{"formula": "Si-I", "case": "substitutional iron atom, charge -1, spin 5/2, about Td symmetry, nucleus: Si with 3 Si at 2.34 Å and 1 Fe at 2.39 Å, 2.39 Å from the atom with the most spin, mean of 4 alike", "xc": "r2SCAN on HSE06 geometries", "remark": "the isotropic part lacks core polarization", "Si-29 contact hyperfine constant [MHz]": -6.73, "anisotropic part b of the silicon-29 hyperfine interaction (where A∥ = a + 2b) [MHz]": -3.03}
{"formula": "zinc-blende SiC", "case": "carbon interstitial, 3C polytype, charge +1, spin 1/2, about D2 symmetry, nucleus: Si with 4 C at 1.87 to 1.90 Å, 3.08 Å from the atom with the most spin, mean of 4 alike", "xc": "DD-PBE0 on HSE06 geometries", "remark": "the isotropic part lacks core polarization", "Si-29 contact hyperfine constant [MHz]": -3.93, "anisotropic part b of the silicon-29 hyperfine interaction (where A∥ = a + 2b) [MHz]": -0.39}
{"formula": "beta-Si3N4", "sg": "P63/m, #176", "case": "defect pair of oxygen at an interstitial site and antisite silicon on the nitrogen sublattice, charge 0, spin 1/2, on the N site with 3 Si at a mean 1.74 Å, about C1 symmetry, nucleus: Si with 1 N at 2.07 Å and 1 Si at 2.27 Å, part of the defect and with the most spin", "xc": "r2SCAN on HSE06 geometries", "remark": "this charge is never the stable one; the isotropic part lacks core polarization", "Si-29 contact hyperfine constant [MHz]": -27.6, "anisotropic part b of the silicon-29 hyperfine interaction (where A∥ = a + 2b) [MHz]": -86.4}
{"formula": "zinc-blende SiGe", "case": "germanium interstitial, an ordered alloy, charge +1, spin 1/2, about Cs symmetry, nucleus: Si with 4 Ge at 2.40 to 2.41 Å, 4.58 Å from the atom with the most spin, mean of 2 alike", "xc": "DFT-HSE06", "remark": "this charge is never the stable one; the isotropic part lacks core polarization", "Si-29 contact hyperfine constant [MHz]": -59.4, "anisotropic part b of the silicon-29 hyperfine interaction (where A∥ = a + 2b) [MHz]": -2.47}
{"formula": "sinoite (Si2N2O)", "case": "defect pair of hydrogen at an interstitial site and a phosphorus-on-silicon substitution, charge -1, spin 1/2, about C1 symmetry, nucleus: Si with 1 O at 1.62 Å and 3 N at 1.73 to 1.74 Å, 3.11 Å from the atom with the most spin", "xc": "DD-PBE0 on HSE06 geometries", "remark": "this charge is never the stable one; the isotropic part lacks core polarization", "Si-29 contact hyperfine constant [MHz]": -17.9, "anisotropic part b of the silicon-29 hyperfine interaction (where A∥ = a + 2b) [MHz]": -1.61}
{"formula": "alpha-quartz SiO2", "sg": "P3221", "case": "Ga on Si's site, charge 0, spin 1/2, about C1 symmetry, nucleus: Si with 4 O at 1.60 to 1.62 Å, 4.06 Å from the atom with the most spin", "xc": "PBEsol on HSE06 geometries", "remark": "HSE06, which gave the structure, may spread the hole too far; the isotropic part lacks core polarization", "Si-29 contact hyperfine constant [MHz]": 6.55, "anisotropic part b of the silicon-29 hyperfine interaction (where A∥ = a + 2b) [MHz]": -0.44}